First-principles data

[HSE12s] GaGe (space group P4/nmm), same cell size and shape as SnGe: calculated E_gap = 0.00 eV
[optB86b-vdW] Sr2Ru4Si3Ge (space group Amm2), at 2.5 GPa: mean density of states in a window of roughly ±0.2 eV centred on EF = 0.384 states/eV per atom